Task: estimate the r2SCAN molecular dynamics result for the recoil ejection of OH from the surface of hydroxylated α-Al2O3(1-102), with 4.1 terminal OH and 4.1 bridging OH per nm² (individual trajectory after a 6.946 eV surface-normal kick toward the vacuum on OH as a whole, linked to the slab by 1 O–Al bond, its O located 0.75 Å below the uppermost atom, 1.22 nm² cell at 0 K).
Answer: OH kinetic energy perpendicular to the surface at 6.26 fs 5.67 eV, OH kinetic energy perpendicular to the surface at 13.44 fs 3.94 eV, OH kinetic energy perpendicular to the surface at 21.89 fs 2.68 eV, OH kinetic energy perpendicular to the surface at 30.89 fs 1.89 eV and OH kinetic energy perpendicular to the surface at 42.89 fs 1.40 eV

Q: What does r2SCAN molecular dynamics give for the recoil ejection of OH from the surface of amorphous Si2N2O with 1.7 NH2, 3.4 OH and 3.4 NH per nm² (individual trajectory after a 7.624 eV surface-normal kick toward the vacuum on OH as a whole, linked to the slab by 1 O–Si bond, its O located 1.02 Å below the uppermost atom, 1.18 nm² cell at 0 K) (remark: a learned potential made the glass)?
A: The OH kinetic energy perpendicular to the surface at 5.84 fs is 6.16 eV, the OH kinetic energy perpendicular to the surface at 12.97 fs is 4.00 eV, the OH kinetic energy perpendicular to the surface at 20.83 fs is 2.45 eV, the OH kinetic energy perpendicular to the surface at 31.49 fs is 1.45 eV, the OH kinetic energy perpendicular to the surface at 44.96 fs is 0.94 eV and the OH kinetic energy perpendicular to the surface at 62.96 fs is 0.66 eV.